We ran r2SCAN on Ba₂CuTeO₆ (#139) and found that its maximum integrated spin magnetization within an atomic sphere is 0.66 μ_B.